[r²SCAN] tetragonal CaMg₂Sr₂ [P4/mbm]: spectral extent of optical hyperbolicity = 0.00 eV, ⟨ε2^inter⟩ (800–2500 nm) = 24
[r²SCAN] tetragonal B₂Mg₂Rh₅Zn [P4/mbm]: spectral extent of optical hyperbolicity = 0.00 eV, ⟨ε2^inter⟩ (800–2500 nm) = 28
[r²SCAN] monoclinic CaGePt [P2₁/c]: spectral extent of optical hyperbolicity = 0.00 eV, ⟨ε2^inter⟩ (800–2500 nm) = 26
[r²SCAN] tetragonal HfNi₉Sn₂ [P4/mmm]: spectral extent of optical hyperbolicity = 0.00 eV, ⟨ε2^inter⟩ (800–2500 nm) = 55
[r²SCAN] rhombohedral GeIr₃Sc₂ [R3̄m]: spectral extent of optical hyperbolicity = 0.00 eV, ⟨ε2^inter⟩ (800–2500 nm) = 47
[r2SCAN+rVV10] orthorhombic LaS₄Sn₂ [Cmcm]: spectral extent of optical hyperbolicity = 0.07 eV, ⟨ε2^inter⟩ (800–2500 nm) = 3.9
[r²SCAN] tetragonal BaGa₂IrRh [P4/nmm]: spectral extent of optical hyperbolicity = 0.00 eV, ⟨ε2^inter⟩ (800–2500 nm) = 31
[r²SCAN] tetragonal CuTiZn₂ [P4/mmm]: spectral extent of optical hyperbolicity = 0.00 eV, ⟨ε2^inter⟩ (800–2500 nm) = 28